compound  system  method  remark  log10 of the equilibrium fractional coverage by the intact molecule at 400 °C, ignoring reactions
OH-terminated amorphous SiO2 (4.1 OH nm⁻²)  MoOCl4 adsorbed on a full inhibitor layer of butylphosphonic acid (bound by BuPO3H2 + OH* → PC4H10O3* + H2O; 3.4 per nm²), less one molecule per cell,, 1.45 nm² supercell, gas pressure 10 Pa  transition-state theory on rev-vdW-DF2//r2SCAN+rVV10  not checked against measurements; one patch of a glass that a learned potential made; the slab has a lower form; with estimated vibrations  -4.5